First-principles data

Compound; Symmetry; Method; Result; experiment
GeSeS; P2₁/c, no. 14; DFT-r2SCAN; "mass per unit volume 3.70 g/cm³; energy relative to competing phases 8 meV atom⁻¹; energy of cohesion 3.47 eV/atom"; GeSeS (α): density = 4 g/cm³
CdFe₂O(PO₄)₂; Pnma, no. 62; r²SCAN+U; "mass per unit volume 4.33 g/cm³; energy relative to competing phases -5 meV atom⁻¹"; -
Rh₂Cu; P3̄m1, no. 164; DFT-r2SCAN; "mass per unit volume 11.35 g/cm³; energy relative to competing phases 48 meV atom⁻¹; energy of cohesion 4.88 eV/atom; density of states at the Fermi level 1.00 per eV per atom"; -
SrCa₂Sc₆O₁₂; P3̄, no. 147; r²SCAN+rVV10; "mass per unit volume 4.15 g/cm³; energy relative to competing phases 31 meV atom⁻¹; energy of cohesion 6.84 eV/atom"; -
ScZr; P6̄m2, no. 187; DFT-PBEsol; "mass per unit volume 4.95 g/cm³; energy relative to competing phases 28 meV atom⁻¹; density of states at the Fermi level 1.75 per eV per atom"; -
Li₄LaPd₂; P4₂/mnm, no. 136; DFT-r2SCAN; "mass per unit volume 4.90 g/cm³; energy relative to competing phases 3 meV atom⁻¹; energy of cohesion 3.03 eV/atom; density of states at the Fermi level 0.39 per eV per atom"; -
Al₂Te₅; C2/m, no. 12; r²SCAN+rVV10; "mass per unit volume 5.05 g/cm³; energy relative to competing phases -8 meV atom⁻¹; energy of cohesion 3.24 eV/atom"; -
Co₃Ru; Fm3̄m, no. 225; DFT-r2SCAN; "mass per unit volume 9.57 g/cm³; energy relative to competing phases 89 meV atom⁻¹; energy of cohesion 5.03 eV/atom; density of states at the Fermi level 0.82 per eV per atom"; -
dolomite-type MgSn(BO₃)₂; -; r²SCAN+U; "mass per unit volume 4.51 g/cm³; energy relative to competing phases -22 meV atom⁻¹"; -
Bi₂MnSe₄; C2/m, no. 12; r²SCAN+rVV10; "mass per unit volume 7.07 g/cm³; energy relative to competing phases 1 meV atom⁻¹; energy of cohesion 3.33 eV/atom"; -
Ta8Zn; I4/mmm; DFT-r2SCAN; "mass per unit volume 15.82 g/cm³; energy relative to competing phases 51 meV atom⁻¹; energy of cohesion 7.22 eV/atom; density of states at the Fermi level 0.89 per eV per atom"; -
Li₃Ga(BO₃)₂; P1̄, no. 2; DFT-r2SCAN; "mass per unit volume 2.97 g/cm³; energy relative to competing phases 14 meV atom⁻¹; energy of cohesion 5.52 eV/atom"; -
NdCuS₂; P2₁/c, no. 14; DFT-r2SCAN; "mass per unit volume 5.66 g/cm³; energy relative to competing phases -34 meV atom⁻¹"; -
Ca₃Pt₂P₃; Cmcm, no. 63; DFT-r2SCAN; "mass per unit volume 6.18 g/cm³; energy relative to competing phases 49 meV atom⁻¹; energy of cohesion 4.71 eV/atom; density of states at the Fermi level 0.25 per eV per atom"; -
PtIn31Sb32; P-43m; r²SCAN+rVV10; "mass per unit volume 5.78 g/cm³; energy relative to competing phases 34 meV atom⁻¹; energy of cohesion 2.96 eV/atom; density of states at the Fermi level 0.20 per eV per atom"; -
InGa₃Se₄; P3m1, no. 156; r²SCAN+rVV10; "mass per unit volume 5.17 g/cm³; energy relative to competing phases 15 meV atom⁻¹; energy of cohesion 3.47 eV/atom"; -